{"formula": "TiC", "sg": "Fm-3m", "case": "Zn on C's site", "xc": "RPBE on r2SCAN geometries", "remark": "not checked against measurements", "heat of solution of zinc (references: bulk Zn, diamond-phase carbon) [eV]": 3.30}
{"formula": "amorphous SiOCN network in which 11% of the atoms are hydrogen (simulation cell Si40O40N18C10H14)", "case": "one HF molecule, min.-energy site, 1 cell, d(center–nearest atom) = 2.18 Å in pristine glass, min. contact d(H···O) = 1.50 Å", "xc": "r2SCAN on r2SCAN+rVV10 geometries", "remark": "not checked against measurements; the glass is a bond-switching model; for the intact gas, which may also react with the glass", "E(host + dissolved gas) − E(host) − E(free gas) [eV]": -0.63}